{"compound": "clean (-111) surface of monoclinic HfO2", "system": "one impact of a neutral 35 eV Ar atom, incident along the normal, aimed at a point 0.1 Å from the middle of the widest gap between the top atoms, on a line that passes 0.30 Å from O 2.0 Å below the top and 1.78 Å from Hf 1.5 Å below the top, slab at 0 K, depths below the host's highest atom, negative above it", "method": "r2SCAN molecular dynamics", "remark": "one trajectory, not a mean", "nearest-neighbor distance of the projectile at t = 1 fs [Å]": 3.46, "nearest-neighbor distance of the projectile at t = 6 fs [Å]": 3.01, "nearest-neighbor distance of the projectile at t = 11 fs [Å]": 2.65, "nearest-neighbor distance of the projectile at t = 16.1 fs [Å]": 2.42, "nearest-neighbor distance of the projectile at t = 21.3 fs [Å]": 1.99, "nearest-neighbor distance of the projectile at t = 27.4 fs [Å]": 1.57}
{"compound": "SiMe3(OMe) adsorbed on diamond(100)-(2×1), with one H on each dimer atom", "system": "molecularly adsorbed at 0.99 per nm²", "method": "r2SCAN+rVV10", "smallest interatomic distance between non-bonded adsorbate C and surface H atoms [Å]": 2.71}
{"compound": "an isolated pair of neutral Y and Lu atoms", "system": "lowest electronic state found, classical scattering by the repulsive part of the potential, Y striking Lu at rest, by laboratory energy", "method": "scalar-relativistic r2SCAN", "remark": "not checked against measurements", "nuclear stopping cross section at 151 eV [eV Å²]": 334, "nuclear stopping cross section at 452 eV [eV Å²]": 644, "nuclear stopping cross section at 1508 eV [eV Å²]": 1220, "nuclear stopping cross section at 4524 eV [eV Å²]": 2040}
{"compound": "amorphous In-Ga-Zn oxide (In:Ga:Zn = 4:2:3)", "system": "In atom (bonded to 6 O at 2.15 to 2.25 Å), defect-free, quenched sample 3", "method": "LAK on r2SCAN geometries", "remark": "such values missed their lab check, which had only other elements; a learned potential made the glass; the sign means little, as η is near 1", "QCC C_Q for In-115 [MHz]": -83}
{"compound": "polar Pca2₁ ZrO2 containing Sr on 6.25% of cation sites together with compensating O-site vacancies on 3.12% of O sites", "system": "(001) film with ε_xx = ε_yy = +2% in the film plane, one quasirandom Zr30Sr2O62 supercell, monodomain, index 1 for the long axis, index 3 for the polarization direction relative to fluorite", "method": "DFT-r2SCAN", "remark": "not checked against measurements", "C11 [GPa]": 193, "C22 [GPa]": 305, "C33 [GPa]": 311, "C23 [GPa]": 91, "C13 [GPa]": 60, "C12 [GPa]": 52}
{"compound": "gaseous GaBr3(CO)⁻", "system": "doublet, anion of: tribromo(carbonyl)gallium", "method": "ωB97X-D3(BJ)", "zero-point vibrational energy (ZPVE) [eV]": 0.244, "lowest normal-mode frequency (harmonic) [cm^-1]": 42, "highest harmonic vibrational frequency [cm^-1]": 1900}
{"compound": "oxygen vacancy in amorphous indium–gallium oxide (In:Ga atomic ratio 3:1)", "system": "180-atom supercell, sample 1", "method": "HISS + transition-state theory with r2SCAN prefactors", "remark": "a learned potential made the glass; not checked against measurements", "E_a of defect diffusion in charge state +2, 100–400 °C [eV]": 1.41, "lg(D_0 / cm² s⁻¹), charge state +2, Arrhenius fit over 100–400 °C": -2.0}
{"compound": "pseudomorphic Al0.25Ga0.75N on GaN(0001)", "system": "Ga atom (bonded to 4 N at 1.95 to 1.97 Å; 4.9 Å from the defect's centre; 1.0 Å into the Al0.25Ga0.75N from the interface at the N face (000-1) of GaN) at interstitial H (charge -1; 0.3 Å into the Al0.25Ga0.75N from the interface at the N face (000-1) of GaN) in a stack", "method": "HSE06 ΔSCF", "remark": "atoms' shifts narrowly missed their lab check; one small model of the interface; the alloy is an ordered stand-in", "Ga 2p chemical shift relative to the same atom in the absence of the defect [eV]": -0.31}
{"compound": "the aqueous cleavage of the Ge-H bond of GeH(GeH3)2-H (a cluster model of germanium) by OH⁻", "system": "3 further explicit waters, etchant at 1 mol/L, an alternative to the lowest path found, direct path with no adduct", "method": "ωB97M-V/SMD//B3LYP-D4", "remark": "this method missed its lab check; ωB97M-V's barriers for Ge and SiGe are far above those from measured etch rates", "activation free energy at 25 °C (largest rise from the reactants or any earlier minimum) [kJ mol⁻¹]": 133.7}
{"compound": "Mo(NH2)(HF)F2_ads → Mo(NH2)F2_ads + HF_ads on Mo2N(001) (β phase, Mo/N surface termination)", "method": "RPBE//rev-vdW-DF2", "intrinsic activation energy of the surface step, from the adsorbed reactant [eV]": 0.06}
{"compound": "methylated amorphous SiO2 (a model of SiOCH), with 2.8 Si-CH3 and 1.4 OH per nm²", "system": "B2H6 adsorbed, 1.45 nm² cell", "method": "transition-state theory on rev-vdW-DF2//r2SCAN+rVV10", "remark": "not checked against measurements; one patch of a glass that a learned potential made; the slab may have a lower form", "Arrhenius activation energy of molecular desorption at 250 °C [eV]": 0.29, "log10[k_des,mol (s⁻¹)] at 150 °C": 11.3, "log10[k_des,mol (s⁻¹)] at 250 °C": 12.0, "log10[k_des,mol (s⁻¹)] at 350 °C": 12.4, "log10[k_des,mol (s⁻¹)] at 450 °C": 12.7}
{"compound": "2H-WSe2 (P63/mmc) doped on the Se site to P/(P + Se) = 6.25% (2.0×10²¹ cm⁻³)", "system": "neutral dopants periodically arranged in the layered bulk, cell fixed to the undoped r2SCAN+rVV10 one, spin-orbit interaction omitted", "method": "HSE06 on r2SCAN+rVV10 geometries", "remark": "not checked against measurements", "ΔE on doping of the lowest split VBM level [eV]": -0.646, "spectral weight (SW) of the lowest of the levels split from the top of the valence band [%]": 23, "doping-induced shift of the second-lowest sublevel of the split valence band edge [eV]": 0.478, "spectral weight w of the second-lowest-lying state split from the VB edge [%]": 74}
{"compound": "tetragonal WSi2", "space_group": "I4/mmm", "system": "Ru impurity, Δμ_i ≤ 0 and vacancy E_f ≥ 0 as the only bounds on the rich limits, no limits from other compounds", "method": "PBEsol on r2SCAN geometries", "remark": "the same calculation in r2SCAN missed its lab check; may not be converged with the cell's size; this route is in doubt", "equilibrium E_a for W-vacancy-assisted diffusion from the ground-state site, W-rich [eV]": 9.71, "Si-rich equilibrium activation enthalpy of diffusion via V_W, with its most stable site as the zero of energy [eV]": 8.37}
{"compound": "wurtzite GaN with Y on 33.3% of the cation sites", "system": "(0001) film at +1% biaxial strain, one quasi-random Ga32Y16N48 cell, single domain", "method": "r2SCAN+rVV10", "remark": "not checked against measurements", "e33 [C/m²]": 2.04, "e31 [C/m²]": -0.64, "e15 [C/m²]": -0.31, "e31,f piezoelectric coefficient of a substrate-clamped film [C/m²]": -1.75}
{"compound": "Cl on O's site in amorphous InGaZnO4 (cooled at 270 K/ps)", "system": "at an O site originally bonded to Ga at 1.87 Å, Zn at 2.03 Å, Zn at 2.05 Å, In at 2.26 Å, Fermi level at the conduction band minimum, against ½Cl2 and ½O2", "method": "HSE06 (relaxed in HSE06)", "remark": "a learned potential made the glass; not checked against measurements; one site in one model; includes a lasting rearrangement of the glass", "defect formation energy, q = +1 [eV]": 1.77}
{"compound": "one Sb atom on free-standing monolayer h-BN with a divacancy", "system": "at the transition state for passing through", "method": "r2SCAN+rVV10", "distortion energy of the sheet [eV]": 2.30}